Calculated properties

## K$_{2}$ZrS$_{3}$ in C2/c, #15
the Bethe-Salpeter equation (on r2SCAN's bands) results
BSE binding energy of the lowest singlet exciton: 0.658 eV
first bright exciton energy above S$_{1}$: 0.000 meV
energy spacing from the lowest singlet exciton (S$_{1}$) to the first nondark one: 0.000 meV
first bright exciton's total oscillator strength: 0.50 per nm³
oscillator strength of the first bright exciton along its strongest polarization direction: 1.5 per nm³
ΔE$_{ST}$: 64.3 meV

## Li3Ge4Br11 in P-1
the Bethe-Salpeter equation (on r2SCAN's bands) results
BSE binding energy of the lowest singlet exciton: 0.456 eV
first bright exciton energy above S$_{1}$: 0.000 meV
energy spacing from the lowest singlet exciton (S$_{1}$) to the first nondark one: 0.000 meV
first bright exciton's total oscillator strength: 1.52 per nm³
oscillator strength of the first bright exciton along its strongest polarization direction: 4.6 per nm³
ΔE$_{ST}$: 384.6 meV

## CaWO4 in I41/a
the Bethe-Salpeter equation (on r2SCAN's bands) results
BSE binding energy of the lowest singlet exciton: 1.542 eV
first bright exciton energy above S$_{1}$: 324 meV
energy spacing from the lowest singlet exciton (S$_{1}$) to the first nondark one: 166 meV
first bright exciton's total oscillator strength: 0.32 per nm³
oscillator strength of the first bright exciton along its strongest polarization direction: 1.0 per nm³
ΔE$_{ST}$: 249.4 meV

## alpha-LiNbWO$_{6}$
the Bethe-Salpeter equation (on r2SCAN's bands) results
BSE binding energy of the lowest singlet exciton: 0.516 eV
first bright exciton energy above S$_{1}$: 162 meV
energy spacing from the lowest singlet exciton (S$_{1}$) to the first nondark one: 162 meV
first bright exciton's total oscillator strength: 0.11 per nm³
oscillator strength of the first bright exciton along its strongest polarization direction: 0.3 per nm³
ΔE$_{ST}$: 94.8 meV

## B$_{4}$N$_{3}$F$_{3}$ in P$\bar{6}$2m, #189
the Bethe-Salpeter equation (on r2SCAN's bands) results
BSE binding energy of the lowest singlet exciton: 1.191 eV
first bright exciton energy above S$_{1}$: 0.000 meV
first bright exciton's total oscillator strength: 10.38 per nm³
oscillator strength of the first bright exciton along its strongest polarization direction: 15.6 per nm³
ΔE$_{ST}$: 121.9 meV

## SiH$_{2}$ in C2/m, #12
the Bethe-Salpeter equation (on r2SCAN's bands) results
BSE binding energy of the lowest singlet exciton: 0.719 eV
first bright exciton energy above S$_{1}$: 0.000 meV
first bright exciton's total oscillator strength: 10.05 per nm³
oscillator strength of the first bright exciton along its strongest polarization direction: 30.1 per nm³
ΔE$_{ST}$: 274.4 meV

## fluorite-type SrCl$_{2}$
the Bethe-Salpeter equation (on r2SCAN's bands) results
BSE binding energy of the lowest singlet exciton: 0.911 eV
first bright exciton energy above S$_{1}$: 510 meV
first bright exciton's total oscillator strength: 13.75 per nm³
ΔE$_{ST}$: 117.8 meV

## CsNaBe$_{2}$Cl$_{6}$ in P1, #1, gap: G0W0
the Bethe-Salpeter equation (on r2SCAN's bands) results
BSE binding energy of the lowest singlet exciton: 1.055 eV
first bright exciton energy above S$_{1}$: 0.000 meV
energy spacing from the lowest singlet exciton (S$_{1}$) to the first nondark one: 0.000 meV
first bright exciton's total oscillator strength: 0.91 per nm³
oscillator strength of the first bright exciton along its strongest polarization direction: 2.7 per nm³
ΔE$_{ST}$: 213.1 meV

## KClO$_{3}$ in R3m, #160, gap: G0W0
the Bethe-Salpeter equation (on r2SCAN's bands) results
BSE binding energy of the lowest singlet exciton: 2.947 eV
first bright exciton energy above S$_{1}$: 0.000 meV
first bright exciton's total oscillator strength: 0.39 per nm³
ΔE$_{ST}$: 1099.6 meV

## half-Heusler LiMgN
the Bethe-Salpeter equation (on r2SCAN's bands) results
BSE binding energy of the lowest singlet exciton: 0.190 eV
first bright exciton energy above S$_{1}$: 0.000 meV
first bright exciton's total oscillator strength: 1.51 per nm³

## beta-Tl$_{2}$TeO$_{3}$
the Bethe-Salpeter equation (on r2SCAN's bands) results
BSE binding energy of the lowest singlet exciton: 0.292 eV
energy spacing from the lowest singlet exciton (S$_{1}$) to the first nondark one: 0.000 meV

## GaAsP$_{2}$O$_{8}$ in P1, #1
the Bethe-Salpeter equation (on r2SCAN's bands) results
BSE binding energy of the lowest singlet exciton: 1.309 eV
first bright exciton energy above S$_{1}$: 0.000 meV
energy spacing from the lowest singlet exciton (S$_{1}$) to the first nondark one: 0.000 meV
first bright exciton's total oscillator strength: 0.22 per nm³
oscillator strength of the first bright exciton along its strongest polarization direction: 0.7 per nm³
ΔE$_{ST}$: 1166.2 meV

## GaSnO(BO$_{3}$) in Pnma, #62
the Bethe-Salpeter equation (on r2SCAN's bands) results
BSE binding energy of the lowest singlet exciton: 0.586 eV
first bright exciton energy above S$_{1}$: 197 meV
energy spacing from the lowest singlet exciton (S$_{1}$) to the first nondark one: 197 meV
first bright exciton's total oscillator strength: 5.10 per nm³
oscillator strength of the first bright exciton along its strongest polarization direction: 15.3 per nm³
ΔE$_{ST}$: 543.7 meV

## GeSiS$_{4}$ in I$\bar{4}$, #82
the Bethe-Salpeter equation (on r2SCAN's bands) results
BSE binding energy of the lowest singlet exciton: 0.492 eV
first bright exciton energy above S$_{1}$: 0.000 meV
first bright exciton's total oscillator strength: 0.36 per nm³
oscillator strength of the first bright exciton along its strongest polarization direction: 0.5 per nm³
ΔE$_{ST}$: 220.3 meV

## KP$_{4}$O$_{6}$Cl in P6/mmm, #191
the Bethe-Salpeter equation (on r2SCAN's bands) results
BSE binding energy of the lowest singlet exciton: 0.841 eV
first bright exciton energy above S$_{1}$: 0.000 meV
first bright exciton's total oscillator strength: 6.47 per nm³
oscillator strength of the first bright exciton along its strongest polarization direction: 9.7 per nm³
ΔE$_{ST}$: 708.6 meV

## K2S2 in P-62m
the Bethe-Salpeter equation (on r2SCAN's bands) results
BSE binding energy of the lowest singlet exciton: 1.547 eV
energy spacing from the lowest singlet exciton (S$_{1}$) to the first nondark one: 0.000 meV
ΔE$_{ST}$: 640.1 meV

## BiSbCl$_{4}$ in P1, #1
the Bethe-Salpeter equation (on r2SCAN's bands) results
BSE binding energy of the lowest singlet exciton: 0.358 eV

## L-SbOF in Pnma
the Bethe-Salpeter equation (on r2SCAN's bands) results
BSE binding energy of the lowest singlet exciton: 0.475 eV
first bright exciton energy above S$_{1}$: 0.000 meV
first bright exciton's total oscillator strength: 0.77 per nm³
oscillator strength of the first bright exciton along its strongest polarization direction: 2.3 per nm³
ΔE$_{ST}$: 600.1 meV

## alpha-SrGeO$_{3}$, gap: G0W0
the Bethe-Salpeter equation (on r2SCAN's bands) results
BSE binding energy of the lowest singlet exciton: 0.824 eV
first bright exciton energy above S$_{1}$: 220 meV
energy spacing from the lowest singlet exciton (S$_{1}$) to the first nondark one: 80 meV
ΔE$_{ST}$: 204.6 meV

## antifluorite K$_{2}$O in Fm$\bar{3}$m, #225
the Bethe-Salpeter equation (on r2SCAN's bands) results
BSE binding energy of the lowest singlet exciton: 0.764 eV
first bright exciton energy above S$_{1}$: 0.000 meV
first bright exciton's total oscillator strength: 3.01 per nm³
oscillator strength of the first bright exciton along its strongest polarization direction: 3.0 per nm³

## K$_{2}$Ga$_{2}$Sb$_{2}$O$_{7}$ in P$\bar{3}$, #147, gap: G0W0
the Bethe-Salpeter equation (on r2SCAN's bands) results
BSE binding energy of the lowest singlet exciton: 1.031 eV
first bright exciton energy above S$_{1}$: 0.000 meV
energy spacing from the lowest singlet exciton (S$_{1}$) to the first nondark one: 0.000 meV
first bright exciton's total oscillator strength: 4.38 per nm³
oscillator strength of the first bright exciton along its strongest polarization direction: 6.6 per nm³
ΔE$_{ST}$: 641.6 meV

## KNbN2 in I-42d
the Bethe-Salpeter equation (on r2SCAN's bands) results
BSE binding energy of the lowest singlet exciton: 0.314 eV
first bright exciton energy above S$_{1}$: 0.000 meV
energy spacing from the lowest singlet exciton (S$_{1}$) to the first nondark one: 0.000 meV
first bright exciton's total oscillator strength: 3.61 per nm³
oscillator strength of the first bright exciton along its strongest polarization direction: 5.4 per nm³
ΔE$_{ST}$: 55.9 meV

## Na2Cr2O7 in C2/m
the Bethe-Salpeter equation (on r2SCAN's bands) results
BSE binding energy of the lowest singlet exciton: 2.775 eV
first bright exciton energy above S$_{1}$: 697 meV
first bright exciton's total oscillator strength: 0.67 per nm³
ΔE$_{ST}$: 371.7 meV

## Na$_{2}$TiO$_{3}$ in C2/c, #15, gap: G0W0
the Bethe-Salpeter equation (on r2SCAN's bands) results
BSE binding energy of the lowest singlet exciton: 2.031 eV
first bright exciton energy above S$_{1}$: 182 meV
energy spacing from the lowest singlet exciton (S$_{1}$) to the first nondark one: 0.000 meV
first bright exciton's total oscillator strength: 0.52 per nm³
oscillator strength of the first bright exciton along its strongest polarization direction: 1.6 per nm³
ΔE$_{ST}$: 173.4 meV

## NaCdBr3 in R3c
the Bethe-Salpeter equation (on r2SCAN's bands) results
BSE binding energy of the lowest singlet exciton: 0.413 eV
first bright exciton energy above S$_{1}$: 55 meV
first bright exciton's total oscillator strength: 0.65 per nm³
ΔE$_{ST}$: 64.8 meV

## LuCl$_{3}$ in P6$_{3}$/mmc, #194
the Bethe-Salpeter equation (on r2SCAN's bands) results
BSE binding energy of the lowest singlet exciton: 1.139 eV
first bright exciton energy above S$_{1}$: 376 meV
first bright exciton's total oscillator strength: 1.69 per nm³
oscillator strength of the first bright exciton along its strongest polarization direction: 5.1 per nm³
ΔE$_{ST}$: 37.4 meV

## Ba$_{2}$TiOF$_{6}$ in Cc, #9, gap: G0W0
the Bethe-Salpeter equation (on r2SCAN's bands) results
BSE binding energy of the lowest singlet exciton: 2.884 eV
first bright exciton energy above S$_{1}$: 1002 meV
energy spacing from the lowest singlet exciton (S$_{1}$) to the first nondark one: 565 meV
first bright exciton's total oscillator strength: 0.39 per nm³
oscillator strength of the first bright exciton along its strongest polarization direction: 1.2 per nm³
ΔE$_{ST}$: 296.9 meV

## N$_{2}$O$_{5}$ in C2/c, #15, gap: G0W0
the Bethe-Salpeter equation (on r2SCAN's bands) results
BSE binding energy of the lowest singlet exciton: 4.191 eV
first bright exciton energy above S$_{1}$: 1566 meV
energy spacing from the lowest singlet exciton (S$_{1}$) to the first nondark one: 684 meV
first bright exciton's total oscillator strength: 0.15 per nm³
oscillator strength of the first bright exciton along its strongest polarization direction: 0.5 per nm³
ΔE$_{ST}$: 536.5 meV

## K$_{2}$PdH$_{2}$ in Fdd2, #43, gap: G0W0
the Bethe-Salpeter equation (on r2SCAN's bands) results
BSE binding energy of the lowest singlet exciton: 0.700 eV
splitting between the lowest singlet exciton and the first bright exciton: 26 meV
energy spacing from the lowest singlet exciton (S$_{1}$) to the first nondark one: 26 meV
first bright exciton's total oscillator strength: 2.20 per nm³
oscillator strength of the first bright exciton along its strongest polarization direction: 6.6 per nm³
ΔE$_{ST}$: 435.1 meV

## Cs$_{2}$NiF$_{6}$ in Fm$\bar{3}$m, #225
the Bethe-Salpeter equation (on r2SCAN's bands) results
BSE binding energy of the lowest singlet exciton: 4.670 eV
first bright exciton energy above S$_{1}$: 2551 meV
first bright exciton's total oscillator strength: 0.60 per nm³
ΔE$_{ST}$: 635.3 meV

## zircon-type ZrSiO$_{4}$
the Bethe-Salpeter equation (on r2SCAN's bands) results
BSE binding energy of the lowest singlet exciton: 1.068 eV
first bright exciton energy above S$_{1}$: 0.000 meV
ΔE$_{ST}$: 119.6 meV

## InOBr in Pmmn
the Bethe-Salpeter equation (on r2SCAN's bands) results
BSE binding energy of the lowest singlet exciton: 0.307 eV
energy spacing from the lowest singlet exciton (S$_{1}$) to the first nondark one: 0.000 meV